Simulation summary

We ran BEEF-vdW on rev-vdW-DF2 geometries on an ordered monolayer of the phosphonic acid C12H27O3P (R-PO(OH)2 → RPO3H* + ½ H2, R = dodecyl) on clean copper (100) surface (molecular coverage 5.26 nm⁻², 2 per periodic cell) (remark: not checked against measurements) and found that its bare-substrate work function is 4.73 eV.